First-principles data

MgS4W in P2/c, no. 13, biaxial ε∥ = -1.5%, (100) plane
functional: BLYP
energy relative to the unstrained structure: 3.178 meV/atom
average in-plane normal stress (+ tensile, − compressive): -1.558 GPa